We ran r2SCAN on ZnCa3O4 in P-6m2 and found that its hole mass (harmonic mean over directions) is 1.990 m_e.
When ordered Mg0.2Zn0.8S in R3m ((0001) biaxial strain, ε = +1.5%) is calculated with PBE+D4, the hole mass (harmonic mean over directions) is 0.451 m_e.
We ran revPBE+D3(BJ) on ordered Ga0.25Al0.75As in Cm (+1.5% shear, axes [001] and [010]) and found that its hole mass (harmonic mean over directions) is 0.245 m_e.
When Al2CS in P3m1 is calculated with revTPSS (remark: doubtful), the hole mass (harmonic mean over directions) is 0.518 m_e.
When H4AsF in P6_3mc is calculated with r2SCAN+D4 (remark: doubtful), the hole mass (harmonic mean over directions) is 4.687 m_e.
We ran PBE on LuYO3 in R32 (remark: doubtful) and found that its hole mass (harmonic mean over directions) is 1.974 m_e.
When Sn3GeSi2N8 in Pm (+2.4% biaxial strain in the (001) plane, other dimensions held) is calculated with PBEsol (remark: doubtful), the hole mass (harmonic mean over directions) is 1.668 m_e.
When HfSi2O6 in C222 (with the lattice vectors of TiSi2O6) is calculated with PBE (remark: doubtful), the hole mass (harmonic mean over directions) is 1.707 m_e.